| formula | symmetry | case | method | remark | result |
|---|---|---|---|---|---|
| Pb2CaB6O12 | R-3 | -0.75% biaxial strain in the (0001) plane | rev-vdW-DF2 | - | hole mass (harmonic mean over directions) 1.563 m_e; energy relative to the unstrained cell 0.960 meV/atom; mean in-plane stress, positive in tension -1.391 GPa |
| K$_2$HgSiTe$_4$ | I$\bar{4}$2m | ε_[001] = -0.75%, uniaxial | r2SCAN | doubtful | hole mass (harmonic mean over directions) 0.750 m_e |
| CaMn$_3$SiGe$_3$O$_{12}$ | R$\bar{3}$ | - | PBEsol+SOC | not the ground state; doubtful | hole mass (harmonic mean over directions) 5.736 m_e |
| TlAlO$_2$ | Ima2 | - | r2SCAN | - | hole mass (harmonic mean over directions) 3.490 m_e |
| CaCdOS | P63mc | +1% uniaxial strain along [0001] | r2SCAN | - | hole mass (harmonic mean over directions) 0.565 m_e |
| CaBeAsH | P3m1 | on the lattice of CaBePH | TASK | - | hole mass (harmonic mean over directions) 0.562 m_e |
| MgMn$_2$GeO$_6$ | R3 | keeping the MgMn$_2$SnO$_6$ lattice | PBEsol | doubtful: the gap is so narrow that the bands may be inverted | hole mass (harmonic mean over directions) 0.847 m_e |
| AlSiO3 | P-31m | +2% uniaxial strain along [1-100], other dimensions held | r2SCAN | - | hole mass (harmonic mean over directions) 0.846 m_e; energy relative to the unstrained cell 4.975 meV/atom; uniaxial stress, positive in tension 7.277 GPa |
| Bi$_2$Ge$_3$O$_9$ | P6$_3$/m | (11$\bar{2}$0)-plane biaxial strain: -3.6% | rev-vdW-DF2 | - | hole mass (harmonic mean over directions) 1.248 m_e; energy relative to the unstrained cell 16.52 meV/atom; mean in-plane stress, positive in tension -4.944 GPa |
| RbK2Cu3P2 | R-3m | +0.75% uniaxial strain along [11-20] | HSE06 | doubtful | hole mass (harmonic mean over directions) 0.887 m_e |
| MgGeO3 | P4mm | on the lattice of MgTiO3 | LDA | - | hole mass (harmonic mean over directions) 1.588 m_e |
| chromium(II) oxide | P4$_2$/mmc | - | r2SCAN | doubtful | hole mass (harmonic mean over directions) 3.980 m_e |